{"formula": "Sc2Cu2P3", "sg": "C2/m", "xc": "DFT (r2SCAN)", "states at the Fermi level [per eV per atom]": 0.083}
{"formula": "PbCH5SBr3", "sg": "Pm", "xc": "DFT (r2SCAN)", "r2SCAN gap without the coupling [eV]": 2.19}